DFT results

## Hf1 O6 Pb2 Sn1 (P4/mmm)
r2SCAN+rVV10 results
remark: doubtful
directionally averaged hole effective mass (harmonic mean): 1.618 m_0

## Ba2 O6 Pb1 Ti1 (P4/mmm)
AM05 results
directionally averaged hole effective mass (harmonic mean): 1.252 m_0

## Nb1 O8 Sc1 Si2 (I-4m2), ε_biax = +3.6% in the (001) plane
PBEsol results
directionally averaged hole effective mass (harmonic mean): 2.152 m_0
energy difference ΔE with respect to the unstrained lattice: 27.76 meV per atom
direction-averaged in-plane stress σ_ip (positive for tension): 11.15 GPa

## ordered Ge0.5Si2.5N4 (I-4), ε_biax = +1% in the (110) plane
GLLB-SC results
remark: doubtful
directionally averaged hole effective mass (harmonic mean): 1.312 m_0

## Ag1 Li1 Nb2 O6 (R3), same cell size and shape as NaLiNb2O6
WC results
remark: doubtful
directionally averaged hole effective mass (harmonic mean): 1.962 m_0

## La2 S1 Se2 (P-6m2)
PBE results
directionally averaged hole effective mass (harmonic mean): 0.450 m_0

## rock-salt potassium bromide
PBE+D3 results
directionally averaged hole effective mass (harmonic mean): 1.401 m_0

## La2 O5 Ti1 (Pnma), +2% (001) biaxial strain, out-of-plane dimension fixed
r²SCAN results
directionally averaged hole effective mass (harmonic mean): 2.756 m_0

## B1 quicklime
LDA results
directionally averaged hole effective mass (harmonic mean): 0.828 m_0

## Cd1 Pb1 Se2 (P3m1)
PBEsol results
directionally averaged hole effective mass (harmonic mean): 0.602 m_0

## ordered WSe1.5Te0.5 (P3m1), ε_biax = +0.5% in the (0001) plane
rev-vdW-DF2 results
directionally averaged hole effective mass (harmonic mean): 0.993 m_0
energy difference ΔE with respect to the unstrained lattice: 0.634 meV per atom
direction-averaged in-plane stress σ_ip (positive for tension): 0.995 GPa

## NaSbF6 (Fm-3m), +1.6% uniaxial strain along [110]
r²SCAN results
remark: doubtful
directionally averaged hole effective mass (harmonic mean): 5.447 m_0